First-principles data

SrHg2O3 [No. 71] was studied in r2SCAN+D4, where its density of states within about 0.2 eV of the Fermi level equals 0.197 states/eV per atom.
Within MS0, SrCO3 [R3m] (-1.5% biaxial strain in the (11-20) plane) is found to have an energy relative to the unstrained cell of 2.637 meV/atom and a mean in-plane stress, positive in tension of -1.793 GPa.
Hg2Mg2S3Se [No. 25] (using the Cd2Mg2S3Se cell parameters) was studied in GW (G₀W₀@r2SCAN), where its calculated smallest direct gap equals 1.961 eV.
Within PBEsol+DMFT, Ag2MnSnSe4 [I-42m] (on the lattice of Ag2CdSnSe4) is found to have a largest lasting moment of a d shell in the paramagnet of 4.575 μB and a largest instantaneous moment of a d shell of 4.614 μB.